1. amorphous SiO2 with 4.1 OH per 100 Å² of surface, bis(ethylcyclopentadienyl)ruthenium adsorbed on a full inhibitor layer of (3-aminopropyl)triethoxysilane (bound by APTES + H* → SiC7H18NO2* + C2H6O; 1.4 per nm²), surface cell area 1.45 nm²: transition-state theory on rev-vdW-DF2//r2SCAN+rVV10 (remark: not checked against measurements; one patch of a glass that a learned potential made; the slab has a lower form; with estimated vibrations) Arrhenius activation energy of molecular desorption (250 °C) 0.67 eV, log10 of the rate constant of molecular desorption in s⁻¹ (150 °C) 10.2, log10 of the rate constant of molecular desorption in s⁻¹ (250 °C) 11.8, log10 of the rate constant of molecular desorption in s⁻¹ (350 °C) 12.8
2. clean W(110), AlCl3 adsorbed on a full inhibitor layer of butanethiol (bound by BuSH → C4H9* + S* + ½ H2; 2.7 per nm²), surface cell area 1.48 nm²: transition-state theory on optB88-vdW//r2SCAN+rVV10 (remark: not checked against measurements; the inhibitors move aside, over an unknown barrier; with estimated vibrations) Arrhenius activation energy of molecular desorption (250 °C) 1.71 eV, log10 of the rate constant of molecular desorption in s⁻¹ (150 °C) -3.6, log10 of the rate constant of molecular desorption in s⁻¹ (250 °C) 0.3, log10 of the rate constant of molecular desorption in s⁻¹ (350 °C) 2.9
3. a-Si3N4 with an areal density of 4.3 per nm² for NH2 and 4.3 per nm² for NH, bis(ethylbenzene)molybdenum adsorbed on a full inhibitor layer of acetic acid (bound by AcOH + NH2* → C2H3O2* + NH3; 4.3 per nm²), surface cell area 1.16 nm²: transition-state theory on optB88-vdW//r2SCAN+rVV10 (remark: not checked against measurements; crowded by its periodic images; one patch of a glass that a learned potential made; the slab has a lower form; with estimated vibrations) Arrhenius activation energy of molecular desorption (250 °C) 1.12 eV, log10 of the rate constant of molecular desorption in s⁻¹ (150 °C) 5.1, log10 of the rate constant of molecular desorption in s⁻¹ (250 °C) 7.7, log10 of the rate constant of molecular desorption in s⁻¹ (350 °C) 9.4